First-principles data

With HISS+SOC, we obtain for the (010) surface of MgTe (Pmmn) (14.0 Å film) a computed energy band gap of 3.4 eV. Experimentally, bulk MgTe (phase not stated) has a band gap of 3.49 eV.
Calculations on the (001) surface plane of Ru$_2$Si (C2/m, no. 12) (16.2 Å thick layer) with hybrid DFT (HSE06) yield a computed energy band gap of 0.0 eV.
Calculations on the (101) surface plane of Zr$_2$N$_2$O (I4/mmm, no. 139) (3.8 Å thick layer) with DFT-LDA yield a computed energy band gap of 2.9 eV.
Calculations on the (001) surface of NdSbTe (P4/nmm) (9.2 Å film) with DFT (r2SCAN) yield a computed energy band gap of 0.0 eV.
Calculations on Pt$_4$Pd$_5$Ge$_4$ (I4/m, no. 87) with HISS yield a computed energy band gap of 0.0 eV.
With HISS, we obtain for the (0001) surface plane of TaNi$_3$ (R$\bar{3}$m, no. 166) (19.2 Å thick layer) a computed energy band gap of 0.0 eV.
With WC, we obtain for Co$_3$PtNi$_2$ (P3m1, no. 156) a computed energy band gap of 0.0 eV.
Calculations on ordered Ta$_{0.5}$Nb$_{2.5}$Cd$_2$ (Cmmm, no. 65) with DFT (r2SCAN) yield a computed energy band gap of 0.0 eV.
Calculations on W4S6TeSe (Pm) with vdW-DF3-opt2 yield a computed energy band gap of 0.6 eV.
Calculations on the (110) surface of V3Ag2 (I4/mmm) (6.4 Å film) with hybrid DFT (HSE06) yield a computed energy band gap of 0.0 eV.
Calculations on the (10$\bar{1}$0) surface plane of CoAuCuSn$_3$ (P$\bar{3}$m1, no. 164) (10.6 Å thick layer) with r²SCAN+rVV10 yield a computed energy band gap of 0.0 eV.
Calculations on the (001) surface plane of RhCo (I4$_1$/amd, no. 141) (12.9 Å thick layer) with HSE12s yield a computed energy band gap of 0.0 eV.